First-principles data

compound & space group & theory & result \\
\hline
AgMg3S4 & Pm-3m & DFT (r2SCAN) & bulk modulus 83 GPa \\
Ag2Au2Zn & C2/c & DFT (r2SCAN) & resistivity times mean free path along worst axis 11.5 ×10⁻¹⁶ Ω m² \\
Ba2CuP3Zn2 & P63/mmc & DFT (r2SCAN) & volume 22.6 Å³ per atom \\
B4Gd2Ir3Ru2 & Fmmm & DFT (r2SCAN) & mean Bader charge (Gd) 1.66 e; mean Bader charge (Ru) -0.19 e; mean Bader charge (Ir) -0.91 e; mean Bader charge (B) -0.05 e \\
AlB10Ta4 & P6/mmm & DFT (r2SCAN) & elastic constant (C11) 616 GPa; elastic constant (C12) 89.6 GPa; elastic constant (C13) 164 GPa; elastic constant (C33) 420 GPa; elastic constant (C44) 124 GPa \\
B6ScY2 & Pbam & DFT (r2SCAN) & electrons per atom (filled shells, Y 4d) 2.0; band centre from the Fermi level (filled shells, Y 4d) -3.05 eV; electrons per atom (filled shells, Sc 3d) 1.8; band centre from the Fermi level (filled shells, Sc 3d) -2.69 eV; electrons per atom (filled shells, B 2p) 2.5; band centre from the Fermi level (filled shells, B 2p) -3.38 eV \\
O9Rb2Si4 & P63/m & DFT (r2SCAN) & distance to the next valence band 0.00 eV \\
Ge3Nb4Ti & I4/mcm & DFT (r2SCAN) & volume 16.4 Å³ per atom \\